DFT results

formula & functional & remark & result \\
\hline
TiAlN$_2$(001) [rock salt (100)] on a ScNbO$_4$(110) substrate & r2SCAN+rVV10 & this method failed a lab check: work of separation & work of separation per unit area 1.93 J m-2 \\
SiC(110) (F$\bar{4}$3m) on a BaCu$_2$Se$_2$(001) substrate & r2SCAN+rVV10 & - & work of separation per unit area 1.85 J m-2; minimum interfacial distance 1.96 Å; interface dipole (ID) 0.170 eV \\